First-principles data

Formula & Space group & Method & Remark & Result & experiment \\
\hline
Pnnm OsP2(101) on Fd-3m Ge(100) & - & r2SCAN+rVV10 with HSE06 band edges & - & valence band offset Ev(film) − Ev(substrate) -0.786 eV; conduction band offset Ec(film) − Ec(substrate) -0.0801 eV & - \\
cubic MgSe₂(100) contacted by fcc platinum(100) & - & r2SCAN+rVV10 with HSE06 band edges & this method failed a lab check: a barrier's change between two metals on one substrate & ΦBn 1.96 eV; ΦBp 0.704 eV & - \\
iridium on Ga₂AsSb(001) & - & r2SCAN & - & interface energy per unit area 0.722 J/m^2 & - \\
orthorhombic Y₃TaO₇(010)/α-CdP₂(100) & - & r2SCAN+rVV10 & - & interface separation energy 0.690 J/m^2; shortest interatomic distance across the interface 2.15 Å; interface dipole potential -0.0444 eV & - \\
cubic indium phosphide (100) covered by rock-salt neodymium nitride (100) & - & r2SCAN+rVV10 with HSE06 band edges & 4f levels left out & valence band offset Ev(film) − Ev(substrate) -0.0953 eV; conduction band offset Ec(film) − Ec(substrate) -0.982 eV & - \\
Fm-3m CaF2(111) on P-3m1 TiS2(0001) & - & r2SCAN+rVV10 & - & interface separation energy 0.247 J/m^2; shortest interatomic distance across the interface 2.89 Å; interface dipole potential -0.0561 eV & - \\
CuZn(110) coating on polar orthorhombic hafnia-type hafnium oxide (210) & - & r2SCAN+rVV10 with HSE06 band edges & - & ΦBn 2.55 eV & - \\
GaS on In2Se3-tet & - & r2SCAN+rVV10 & - & E_bind 12.0 meV Å⁻²; interlayer separation 3.48 Å; interface dipole energy -0.0360 eV & - \\
face-centered cubic silver(111)/hexagonal Al₅C₃N(0001) & - & r2SCAN+rVV10 & - & shortest interatomic distance across the interface 2.67 Å; interface dipole potential 1.16 eV & - \\
orthorhombic potassium triselenide (010)/orthorhombic Bi₂TeO₆(010) & - & r2SCAN+rVV10 & - & interface separation energy 0.803 J/m^2; shortest interatomic distance across the interface 2.63 Å; interface dipole potential -2.02 eV & - \\
Ag(111) on Al2O3(0001) (corundum structure) & - & r2SCAN+rVV10 with HSE06 band edges & - & ΦBn 5.30 eV & Ag on Al2O3: Schottky barrier for electrons 2.71 eV (film, 77 K, thermally grown AlOx, 2.5 nm, Fowler-Nordheim tunnelling onset) \\
monolayer SnSe on Mo(110) & - & r2SCAN+rVV10 with HSE06 band edges & the sheet didn't stay whole; this method failed a lab check: a barrier's change between two contacts, against spectra & ΦBn 0.498 eV; ΦBp 1.05 eV & - \\
tetragonal AlInP₂(100) [zincblende (110)]/cubic silicon(100) & - & r2SCAN+rVV10 & - & shortest interatomic distance across the interface 2.20 Å & - \\
orthorhombic AlGaN₂(100) [wurtzite (11-20)]/orthorhombic magnesium dititanate (001), fit 2 & - & r2SCAN+rVV10 & - & interface separation energy 1.48 J/m^2; shortest interatomic distance across the interface 1.81 Å; interface dipole potential 2.37 eV & - \\
D022 NbGa₃(112)/trigonal CaMg₂As₂(0001) & - & r2SCAN+rVV10 & this method failed a lab check: work of separation & interface separation energy 1.18 J/m^2 & - \\
Fm-3m Ag(111) on R-3m RbNdO2(10-14) & - & r2SCAN+rVV10 & this method failed a lab check: work of separation & interface separation energy 0.653 J/m^2 & - \\
Sb3W on amorphous HfSiO4 & - & r2SCAN with HSE06 band edges & a learned potential made the glass; doubtful & ΦBp 4.12 eV & - \\
Ni₂Rh & No. 63 & r2SCAN+rVV10 & - & work of adhesion to the MgO(001) surface from r2SCAN with the rVV10 van der Waals correction 1.57 J/m^2; r2SCAN+rVV10 interface energy with MgO(001) 2.60 J/m^2; r2SCAN+rVV10 wetting ratio with MgO(001) 0.27 & - \\
Pm-3m Ni3Si(110) on I-42d CuBS2(101) & - & r2SCAN+rVV10 with HSE06 band edges & this method failed a lab check: a barrier's change between two metals on one substrate & ΦBn 1.82 eV; ΦBp 0.921 eV & - \\
fluorite-type nickel disilicide (110)/monoclinic lanthanum disilicate (011) & - & r2SCAN+rVV10 & this method failed a lab check: work of separation & interface separation energy 0.652 J/m^2 & - \\
bilayer BiOCl & - & r2SCAN+rVV10 & - & separation work 0.403 J/m^2; interlayer sliding stiffness 35.4 GPa/nm; gap between the layers' outermost nuclei 2.23 Å & - \\
hexagonal InGaO₃(101̄0)/hexagonal molybdenum diselenide (0001), fit 2 & - & r2SCAN+rVV10 & - & interface separation energy 0.436 J/m^2; shortest interatomic distance across the interface 2.89 Å; interface dipole potential 0.657 eV & - \\
1L tin monosulfide/rhenium(0001) interface & - & r2SCAN+rVV10 & the sheet didn't stay whole & rigid work of separation 3.35 J/m^2; interface distance d 2.57 Å; WF of the contact 5.11 eV; vacuum level shift on adding the 2D layer -0.384 eV & - \\
tetragonal Zr₂Ni(101)/trigonal platinum diselenide (0001), fit 2 & - & r2SCAN+rVV10 & - & interface separation energy 3.04 J/m^2; shortest interatomic distance across the interface 2.25 Å; contact potential difference (CPD) -1.35 eV & - \\
defect chalcopyrite zinc aluminum selenide (001) contacted by face-centered cubic silver(100) & - & r2SCAN+rVV10 with HSE06 band edges & this method failed a lab check: a barrier's change between two metals on one substrate & ΦBn 1.62 eV; ΦBp 1.61 eV & - \\
P63/mmc C(0001) on Fm-3m CaF2(111) & - & r2SCAN+rVV10 & - & shortest interatomic distance across the interface 3.22 Å; interface dipole potential -0.0437 eV & - \\
monoclinic Ni₃Sn₄(001)/orthorhombic scandium(III) telluride (001) & - & r2SCAN+rVV10 & - & shortest interatomic distance across the interface 2.53 Å; interface dipole potential -0.197 eV & - \\
cubic aluminum arsenide (110) covered by hexagonal indium(III) selenide (101̄0) & - & r2SCAN+rVV10 with HSE06 band edges & - & valence band offset Ev(film) − Ev(substrate) -0.549 eV; conduction band offset Ec(film) − Ec(substrate) -0.664 eV & - \\
cubic barium stannate (110)/tetragonal cadmium germanium arsenide (110) & - & r2SCAN+rVV10 & - & interface separation energy 1.24 J/m^2; shortest interatomic distance across the interface 1.84 Å; interface dipole potential -0.497 eV & - \\
orthorhombic perovskite sodium magnesium fluoride (010)/hexagonal gallium nitride (112̄0) & - & r2SCAN+rVV10 & - & interface separation energy 1.53 J/m^2; shortest interatomic distance across the interface 2.06 Å; interface dipole potential -1.04 eV & - \\
cubic cadmium selenide (110) contacted by monoclinic Nb₂Se₃(101̄) & - & r2SCAN+rVV10 with HSE06 band edges & this method failed a lab check: a barrier's change between two metals on one substrate & ΦBn 0.199 eV; ΦBp 1.19 eV & - \\
WSTe on HfSeS & - & HSE06 with r2SCAN's spin-orbit shift & unreliable, as it has next to no gap & calculated energy gap of the bottom layer 1.41 eV; calculated energy gap of the top layer 1.65 eV & - \\